Computed values

We ran DFT-HSE06 on O vacancy with added N near the amorphous La2O3/amorphous SiO2 interface (0.5 Å into the amorphous La2O3 from interface 1) (remark: one site in one model; includes a wider rearrangement of the stack; this method missed its lab check) and found that its (+2/+1) charge transition level above the VBM of amorphous La2O3 is 1.74 eV.